DFT results

1. monoclinic Ga₂ZnSe₂S₂ (C2): r²SCAN+SOC valence split off energy 0.25 eV, valence spin splitting 0.00 meV, valence spin splitting coefficient α 0.16 eV Å, conduction spin splitting 0.00 meV, conduction spin splitting coefficient α 0.12 eV Å